Crystal	Space group	Functional	Rigidity modulus [GPa]	Young's modulus [GPa]
cubic La3Lu2Ga3O12	Ia-3d	r²SCAN	68	177
rhombohedral Rb2BaOsO6	R-3	r²SCAN	21	56
cubic UB12	Fm-3m	r2SCAN+rVV10	235	528
tetragonal Cu2BeSnTe4	I-42m	r²SCAN	27	69
monoclinic Mn3FeP4	Pm	r²SCAN	123	280
Ti2CuSb3	P-4m2	r²SCAN	54	138
CsAu4Bi12	Im-3	r2SCAN+rVV10	16	43
YMn4Al8	I4/mmm	r²SCAN	83	193
La2Mn2Si2C	C2/m	r²SCAN	52	128
tetragonal Tb2CoAl4Ge2	I4/mmm	r²SCAN	74	178
orthorhombic NdTh2N3	Fddd	r²SCAN	92	234
cubic Nb2TcOs	Fm-3m	r²SCAN	111	293
Nd2NiMnO6	P21/c	r2SCAN+U	85	220
Hf3Tc2Au	P4/mmm	r²SCAN	72	190
tetragonal Y5Ni2Bi	I4/mcm	r²SCAN	22	59
orthorhombic Tb2SbSe	Pmmn	r2SCAN+rVV10	45	113
PdSi31B16P16	C2	r²SCAN	88	214
triclinic Tl16Hg7PtTe16	P1	r2SCAN+rVV10	8	22
orthorhombic Y4CoCu3	Pmm2	r²SCAN	22	60
RhTe2	Pa-3	r²SCAN	56	141
K2MgTe2	Ibam	r²SCAN	8	20
orthorhombic Sr2SiSe4	Ama2	r2SCAN+rVV10	18	47
hexagonal GaTi4N3	P63/mmc	r²SCAN	158	381
La2Sn2O7	Fd-3m	r²SCAN	86	220